Computed values

DFT-HSE06 gives CuBe$_{2}$BS$_{4}$ (space group I$\bar{4}$) a computed minimum direct band gap of 3.05 eV.